clean (001)-oriented monoclinic HfO2 surface, Si atom (bonded to 3 Cl and Si, and to 2 O of the surface) of intact adsorbed Si2Cl6, adsorbed at an areal density of 0.95/nm²; r2SCAN ΔSCF on r2SCAN+rVV10 geometries (remark: not checked against measurements; the surface is metastable, as it has a lower form; at best metastable, as a reacted form is lower); Si 2p3/2 binding energy shift relative to Si bonded to 3 Cl and Si in gas-phase Si2Cl6 -1.47 eV; ΔBE_initial-state(Si 2p3/2) vs. Si bonded to 3 Cl and Si in Si2Cl6(g) -0.22 eV; final-state contribution to the Si 2p3/2 core-level shift relative to Si bonded to 3 Cl and Si in gas-phase Si2Cl6 -1.25 eV